Computed values

We ran r2SCAN + Boltzmann transport with a constant mean free path on Nb3Ru5B2 (P4/mbm, No. 127) (cell and coordinates from the r²SCAN meta-GGA) (remark: this method missed its lab check; so anisotropic that a polycrystal's value can lie far from the mean) and found that its apparent carrier concentration from the magnitude of the mean Hall coefficient at 295 K is 0.222 ×10²² cm⁻³.

We ran rev-vdW-DF2 on the reaction CH3N(CH2)CH2CN(CH3)CH3* → CH3N(CH)CH2CN(CH3)CH3* + H* on Ni(111) and found that its TS C···H distance (bond cleavage) is 1.64 Å, its magnitude of the TS imaginary frequency with the slab atoms held fixed is 884 cm^-1, its q_Bader(ads) at the TS is -0.58 e and its E_ZPE(TS) − E_ZPE(IS) is -0.16 eV.

We ran scalar-relativistic r2SCAN on the magnesium–cadmium neutral-atom pair in isolation (lowest-energy spin-unrestricted solution found) and found that its excess of α over β electrons at an interatomic distance of 2 Å is 0.00, its excess of α over β electrons at an interatomic distance of 2.2 Å is 0.00, its excess of α over β electrons at an interatomic distance of 2.4 Å is 0.00, its excess of α over β electrons at an interatomic distance of 2.6 Å is 0.00, its excess of α over β electrons at an interatomic distance of 2.8 Å is 0.00 and its excess of α over β electrons at an interatomic distance of 3 Å is 0.00.

When an O atom (bonded to 3 In and 1 Zn; 4.00 Å from the defect) at interstitial H (charge -1; as a hydroxyl; nearest metals In at 2.6 Å, In at 2.6 Å, Ga at 2.7 Å, Ga at 2.8 Å and In at 2.8 Å) in amorphous InGaZnO4 of low density (5.24 g/cm³) is calculated with HSE06 on r2SCAN geometries (remark: such values missed their lab check; a learned potential made the glass; metals trap two of the electrons, and in HSE06 such forms are almost never as stable as charge +1), the oxygen-17 quadrupolar coupling C_Q is -2.86 MHz.